Computed values

| crystal | space group | theory | result |
|---|---|---|---|
| CoBSe₃ | C2/m, monoclinic | r2SCAN+rVV10 | computed band gap 0.00 eV |
| LiI (lithium iodide) | P6₃/mmc, hexagonal | diffusion Monte Carlo on cohesion (with LDA's fixed nodes, against r2SCAN) | correction by diffusion Monte Carlo to the cohesive energy 0.12 eV per atom |
| Ta₃Te (tantalum telluride) | C2/m, monoclinic | DFT (r2SCAN) | shear modulus 22 GPa; Young's modulus 56 GPa |
| Cu₂ZnMn(AsO₄)₂ | C2/m, monoclinic | r2SCAN+U | energy above competing phases 34 meV/atom |